Calculated properties

According to EAM (force field), Ta3Pd (Cmmm) (remark: doubtful: it relaxed to a cell whose proportions differ from the given one's by over 8%) has a volume of 17.6 A^3/atom.
At the r²SCAN level, Pd (+0.8% uniaxial deformation along [111]) shows a ρ0λ within the basal plane of 4.319 10⁻¹⁶ Ω m², a ρλ along the c-axis of 4.793 10⁻¹⁶ Ω m², an E_strain of 0.471 meV atom⁻¹ and a uniaxial normal stress (compression negative) of 1.307 GPa.
According to PET-OMat-S (machine-learned potential), tiemannite (HgSe) (+1% equibiaxial strain in (110)) has an E_strain of 1.338 meV atom⁻¹ and an average in-plane stress (tensile positive) of 0.677 GPa.
According to r²SCAN, monoclinic MoW₅ (No. 12) has an enthalpy of formation of 0.00 eV atom⁻¹.
At the GGA-PBEsol level, AgCu2AsS4 (I-42m) shows a bulk modulus of 79 GPa.
According to TPSS, tetragonal Mg₂LiNi (No. 123) (lattice parameters set to Mg₂PdNi values) (remark: doubtful) has a Fermi velocity averaged over the Fermi surface of 6.278 10⁵ m/s.
According to GGA-PBEsol, ZnTe (P = 6 GPa) has an average lattice thermal conductivity at 300 K of 16.52 W/(m·K) and a Tr(κL)/3 at 300 K with zero isotopic mass variance of 17.65 W/(m·K). Experiment gives ZnTe (F-43m) at ambient pressure a thermal conductivity of 0.18 W/(cm K), or 18 W/(m K) (300 K, lattice part).
At the GGA-PBEsol level, CsKSe6At2 (R3) shows a lowest optical-branch frequency at the BZ center (negative for an imaginary mode) of 12.30 cm-1.
According to HSEsol, hexagonal MnCuGa (No. 194) (+1.6% equibiaxial strain in (112̄0)) has a calculated VBM–CBM gap of 0.00 eV.
At the GW (G0W0 from PBEsol) level, trigonal TlCdRhCl₆ (No. 149) (+1% biaxial (101̄0) strain at constant perpendicular cell length) shows a calculated minimum direct energy gap of 3.358 eV.
According to TASK, tetragonal K₂AgOI (No. 123) (lattice parameters set to K₂NaOI values) has a calculated minimum direct energy gap of 2.315 eV.
At the HSE level, Sn3C5 (P-43m) shows a volume of 12.7 A^3/atom.